Simulation summary

With r2SCAN meta-GGA, we obtain for Sc8CP3S3 (R-3m) a plasma frequency of 3.06 eV, a r.m.s. Fermi speed of 3.71 ×10⁵ m/s, a product of resistivity and mean free path of 21.9 ×10⁻¹⁶ Ω m², a lowest plasma frequency ω_p of 2.83 eV, a highest plasma frequency ω_p in any direction of 3.16 eV and a resistivity–mean free path product along the best axis of 20.8 ×10⁻¹⁶ Ω m².
Calculations on LaNiRh2Ga4 (R-3m) with r2SCAN meta-GGA yield a plasma frequency of 4.50 eV, a r.m.s. Fermi speed of 5.41 ×10⁵ m/s, a product of resistivity and mean free path of 14.7 ×10⁻¹⁶ Ω m², a lowest plasma frequency ω_p of 2.68 eV, a highest plasma frequency ω_p in any direction of 5.17 eV and a resistivity–mean free path product along the best axis of 11.8 ×10⁻¹⁶ Ω m².
Calculations on Y6SbP3Se2 (C2/m, No. 12) with r2SCAN meta-GGA yield a plasma frequency of 3.88 eV, a r.m.s. Fermi speed of 6.88 ×10⁵ m/s, a product of resistivity and mean free path of 23.4 ×10⁻¹⁶ Ω m², a lowest plasma frequency ω_p of 3.46 eV, a highest plasma frequency ω_p in any direction of 4.11 eV and a resistivity–mean free path product along the best axis of 20.8 ×10⁻¹⁶ Ω m².
Calculations on La6CN2F3 (C2/m, No. 12) with r2SCAN meta-GGA yield a plasma frequency of 3.40 eV, a r.m.s. Fermi speed of 4.86 ×10⁵ m/s, a product of resistivity and mean free path of 22.9 ×10⁻¹⁶ Ω m², a lowest plasma frequency ω_p of 2.29 eV, a highest plasma frequency ω_p in any direction of 3.96 eV and a resistivity–mean free path product along the best axis of 18.6 ×10⁻¹⁶ Ω m².
With r2SCAN meta-GGA, we obtain for ScAgInSn (Pmmm) a plasma frequency of 5.38 eV, a r.m.s. Fermi speed of 8.55 ×10⁵ m/s, a product of resistivity and mean free path of 15.1 ×10⁻¹⁶ Ω m², a lowest plasma frequency ω_p of 4.95 eV, a highest plasma frequency ω_p in any direction of 5.71 eV and a resistivity–mean free path product along the best axis of 12.6 ×10⁻¹⁶ Ω m².
With r2SCAN meta-GGA, we obtain for Zr2TiNi3PdAs4 (Pm, No. 6) a plasma frequency of 1.18 eV, a r.m.s. Fermi speed of 2.10 ×10⁵ m/s, a product of resistivity and mean free path of 79.0 ×10⁻¹⁶ Ω m², a lowest plasma frequency ω_p of 0.93 eV, a highest plasma frequency ω_p in any direction of 1.30 eV and a resistivity–mean free path product along the best axis of 62.4 ×10⁻¹⁶ Ω m².
With r2SCAN meta-GGA, we obtain for Tm-123 (Ba2TmCu3O7) a plasma frequency of 2.21 eV, a r.m.s. Fermi speed of 3.57 ×10⁵ m/s, a product of resistivity and mean free path of 38.3 ×10⁻¹⁶ Ω m², a lowest plasma frequency ω_p of 0.65 eV, a highest plasma frequency ω_p in any direction of 3.29 eV and a resistivity–mean free path product along the best axis of 18.5 ×10⁻¹⁶ Ω m².
With r2SCAN meta-GGA, we obtain for Cu3MoS4 (P-43m, No. 215) a plasma frequency of 0.96 eV, a r.m.s. Fermi speed of 1.01 ×10⁵ m/s, a product of resistivity and mean free path of 58.6 ×10⁻¹⁶ Ω m² and a transport spin polarization of 100 %.
Calculations on CoIrPd (Pmmn) with r2SCAN meta-GGA yield a plasma frequency of 4.91 eV, a r.m.s. Fermi speed of 3.77 ×10⁵ m/s, a product of resistivity and mean free path of 8.65 ×10⁻¹⁶ Ω m², a lowest plasma frequency ω_p of 4.16 eV, a highest plasma frequency ω_p in any direction of 5.99 eV and a resistivity–mean free path product along the best axis of 5.67 ×10⁻¹⁶ Ω m².
With r2SCAN meta-GGA, we obtain for TiV2N (P4/nmm, No. 129) a plasma frequency of 3.01 eV, a r.m.s. Fermi speed of 2.59 ×10⁵ m/s, a product of resistivity and mean free path of 16.3 ×10⁻¹⁶ Ω m², a lowest plasma frequency ω_p of 1.92 eV, a highest plasma frequency ω_p in any direction of 3.43 eV and a resistivity–mean free path product along the best axis of 13.5 ×10⁻¹⁶ Ω m².
Calculations on Sc3RhGa2AlSn2 (Amm2) with r2SCAN meta-GGA yield a plasma frequency of 2.92 eV, a r.m.s. Fermi speed of 4.65 ×10⁵ m/s, a product of resistivity and mean free path of 27.7 ×10⁻¹⁶ Ω m², a lowest plasma frequency ω_p of 2.91 eV, a highest plasma frequency ω_p in any direction of 2.93 eV and a resistivity–mean free path product along the best axis of 24.5 ×10⁻¹⁶ Ω m².
With r2SCAN meta-GGA, we obtain for CuMnS2 (Pmma) a plasma frequency of 2.46 eV, a r.m.s. Fermi speed of 3.87 ×10⁵ m/s, a product of resistivity and mean free path of 34.0 ×10⁻¹⁶ Ω m², a lowest plasma frequency ω_p of 2.07 eV, a highest plasma frequency ω_p in any direction of 2.89 eV and a resistivity–mean free path product along the best axis of 25.7 ×10⁻¹⁶ Ω m².
Calculations on La6InSe5 (C2/m, No. 12) with r2SCAN+rVV10 yield a plasma frequency of 3.20 eV, a r.m.s. Fermi speed of 4.97 ×10⁵ m/s, a product of resistivity and mean free path of 24.7 ×10⁻¹⁶ Ω m², a lowest plasma frequency ω_p of 3.02 eV, a highest plasma frequency ω_p in any direction of 3.35 eV and a resistivity–mean free path product along the best axis of 23.0 ×10⁻¹⁶ Ω m².
With r2SCAN meta-GGA, we obtain for Ba2Ir2Sn (C2/c, No. 15) a plasma frequency of 1.15 eV, a r.m.s. Fermi speed of 2.81 ×10⁵ m/s, a product of resistivity and mean free path of 122 ×10⁻¹⁶ Ω m², a lowest plasma frequency ω_p of 0.69 eV, a highest plasma frequency ω_p in any direction of 1.57 eV and a resistivity–mean free path product along the best axis of 73.9 ×10⁻¹⁶ Ω m².
Calculations on Pu3SnC (Pm-3m, No. 221) with r2SCAN meta-GGA yield a plasma frequency of 1.29 eV, a r.m.s. Fermi speed of 1.30 ×10⁵ m/s, a product of resistivity and mean free path of 48.5 ×10⁻¹⁶ Ω m² and a transport spin polarization of 16 %.
With r2SCAN meta-GGA, we obtain for Zr8C2N3 (C2/m, No. 12) a plasma frequency of 2.76 eV, a r.m.s. Fermi speed of 3.05 ×10⁵ m/s, a product of resistivity and mean free path of 21.5 ×10⁻¹⁶ Ω m², a lowest plasma frequency ω_p of 2.56 eV, a highest plasma frequency ω_p in any direction of 2.93 eV and a resistivity–mean free path product along the best axis of 18.9 ×10⁻¹⁶ Ω m².
With r2SCAN meta-GGA, we obtain for Cu11Ga (Cmmm, No. 65) a plasma frequency of 7.79 eV, a r.m.s. Fermi speed of 9.74 ×10⁵ m/s, a product of resistivity and mean free path of 8.17 ×10⁻¹⁶ Ω m², a lowest plasma frequency ω_p of 7.67 eV, a highest plasma frequency ω_p in any direction of 8.02 eV and a resistivity–mean free path product along the best axis of 7.87 ×10⁻¹⁶ Ω m².
With r2SCAN meta-GGA, we obtain for Zn2Ga8Sn (Cmmm, No. 65) a plasma frequency of 6.13 eV, a r.m.s. Fermi speed of 9.09 ×10⁵ m/s, a product of resistivity and mean free path of 12.6 ×10⁻¹⁶ Ω m², a lowest plasma frequency ω_p of 5.76 eV, a highest plasma frequency ω_p in any direction of 6.52 eV and a resistivity–mean free path product along the best axis of 10.7 ×10⁻¹⁶ Ω m².
Calculations on PdAuZn6 (P4/mmm, No. 123) with r2SCAN meta-GGA yield a plasma frequency of 7.85 eV, a r.m.s. Fermi speed of 12.6 ×10⁵ m/s, a product of resistivity and mean free path of 10.5 ×10⁻¹⁶ Ω m², a lowest plasma frequency ω_p of 6.77 eV, a highest plasma frequency ω_p in any direction of 8.35 eV and a resistivity–mean free path product along the best axis of 9.43 ×10⁻¹⁶ Ω m².
With r2SCAN meta-GGA, we obtain for C14 Mo2Co3Si a plasma frequency of 2.77 eV, a r.m.s. Fermi speed of 1.87 ×10⁵ m/s, a product of resistivity and mean free path of 13.2 ×10⁻¹⁶ Ω m², a lowest plasma frequency ω_p of 2.58 eV, a highest plasma frequency ω_p in any direction of 3.11 eV and a resistivity–mean free path product along the best axis of 11.2 ×10⁻¹⁶ Ω m².
Calculations on CaPdAs (P-6m2, No. 187) with r2SCAN meta-GGA yield a plasma frequency of 5.24 eV, a r.m.s. Fermi speed of 7.29 ×10⁵ m/s, a product of resistivity and mean free path of 13.7 ×10⁻¹⁶ Ω m², a lowest plasma frequency ω_p of 3.49 eV, a highest plasma frequency ω_p in any direction of 5.92 eV and a resistivity–mean free path product along the best axis of 11.7 ×10⁻¹⁶ Ω m².
With r2SCAN meta-GGA, we obtain for V6SiP (Pm-3) a plasma frequency of 3.11 eV, a r.m.s. Fermi speed of 1.90 ×10⁵ m/s and a product of resistivity and mean free path of 11.6 ×10⁻¹⁶ Ω m².
With r2SCAN meta-GGA, we obtain for Hf2Rh6B (Fm-3m, No. 225) a plasma frequency of 4.66 eV, a r.m.s. Fermi speed of 4.36 ×10⁵ m/s and a product of resistivity and mean free path of 10.7 ×10⁻¹⁶ Ω m².
With r2SCAN meta-GGA, we obtain for TaCrAl (Imma, No. 74) a plasma frequency of 2.19 eV, a r.m.s. Fermi speed of 2.19 ×10⁵ m/s, a product of resistivity and mean free path of 23.9 ×10⁻¹⁶ Ω m², a lowest plasma frequency ω_p of 1.83 eV, a highest plasma frequency ω_p in any direction of 2.69 eV and a resistivity–mean free path product along the best axis of 16.3 ×10⁻¹⁶ Ω m².
Calculations on Ca2Fe2O7 (Imma, No. 74) with r2SCAN+U yield a plasma frequency of 1.22 eV, a r.m.s. Fermi speed of 1.94 ×10⁵ m/s, a product of resistivity and mean free path of 77.2 ×10⁻¹⁶ Ω m², a lowest plasma frequency ω_p of 0.97 eV, a highest plasma frequency ω_p in any direction of 1.46 eV and a resistivity–mean free path product along the best axis of 67.8 ×10⁻¹⁶ Ω m².
With r2SCAN meta-GGA, we obtain for DySe2 (P4/nmm) a plasma frequency of 5.47 eV, a r.m.s. Fermi speed of 14.0 ×10⁵ m/s, a product of resistivity and mean free path of 23.1 ×10⁻¹⁶ Ω m², a lowest plasma frequency ω_p of 0.26 eV, a highest plasma frequency ω_p in any direction of 6.69 eV and a resistivity–mean free path product along the best axis of 15.4 ×10⁻¹⁶ Ω m².
Calculations on Y3Ir2Ge3 (Cmcm, No. 63) with r2SCAN meta-GGA yield a plasma frequency of 3.00 eV, a r.m.s. Fermi speed of 4.37 ×10⁵ m/s, a product of resistivity and mean free path of 25.7 ×10⁻¹⁶ Ω m², a lowest plasma frequency ω_p of 2.35 eV, a highest plasma frequency ω_p in any direction of 3.97 eV and a resistivity–mean free path product along the best axis of 16.8 ×10⁻¹⁶ Ω m².
Calculations on AcRu2Si2 (I4/mmm, No. 139) with r2SCAN meta-GGA yield a plasma frequency of 3.93 eV, a r.m.s. Fermi speed of 6.07 ×10⁵ m/s, a product of resistivity and mean free path of 19.8 ×10⁻¹⁶ Ω m², a lowest plasma frequency ω_p of 3.21 eV, a highest plasma frequency ω_p in any direction of 5.07 eV and a resistivity–mean free path product along the best axis of 12.1 ×10⁻¹⁶ Ω m².
Calculations on VFe2Ni9 (P4/mmm, No. 123) with r2SCAN meta-GGA yield a plasma frequency of 2.32 eV, a r.m.s. Fermi speed of 2.13 ×10⁵ m/s, a product of resistivity and mean free path of 23.9 ×10⁻¹⁶ Ω m², a lowest plasma frequency ω_p of 1.03 eV, a highest plasma frequency ω_p in any direction of 2.75 eV and a resistivity–mean free path product along the best axis of 16.7 ×10⁻¹⁶ Ω m².
Calculations on Y4InN3 (P63/mmc, No. 194) with r2SCAN meta-GGA yield a plasma frequency of 3.62 eV, a r.m.s. Fermi speed of 6.30 ×10⁵ m/s, a product of resistivity and mean free path of 24.1 ×10⁻¹⁶ Ω m², a lowest plasma frequency ω_p of 0.88 eV, a highest plasma frequency ω_p in any direction of 4.40 eV and a resistivity–mean free path product along the best axis of 16.5 ×10⁻¹⁶ Ω m².
Calculations on CaLaPd6 (P-6m2) with r2SCAN meta-GGA yield a plasma frequency of 3.65 eV, a r.m.s. Fermi speed of 4.97 ×10⁵ m/s, a product of resistivity and mean free path of 20.6 ×10⁻¹⁶ Ω m², a lowest plasma frequency ω_p of 3.53 eV, a highest plasma frequency ω_p in any direction of 3.88 eV and a resistivity–mean free path product along the best axis of 16.6 ×10⁻¹⁶ Ω m².
With r2SCAN meta-GGA, we obtain for Zr3Rh4As4 (Pm, No. 6) a plasma frequency of 1.89 eV, a r.m.s. Fermi speed of 1.90 ×10⁵ m/s, a product of resistivity and mean free path of 28.9 ×10⁻¹⁶ Ω m², a lowest plasma frequency ω_p of 1.39 eV, a highest plasma frequency ω_p in any direction of 2.42 eV and a resistivity–mean free path product along the best axis of 19.6 ×10⁻¹⁶ Ω m².